First-principles data

MnO$_5$Si$_2$ [C2/c, #15], no spin; r²SCAN (remark: doubtful: it includes the strain energy of another functional's geometry); energy relative to the ferromagnetic start: 3533 meV per Mn atom